Compound & Theory & Remark & Thermochemical reaction threshold ΔE(0 K) [eV] \\
\hline
the gas-phase dissociative ionization e⁻ + GeMe3(NH2) → GeMe3 + NH2⁺ + 2 e⁻ & B2GP-PLYP-D3(BJ)//ωB97X-D3(BJ) & not checked against measurements & 14.86 \\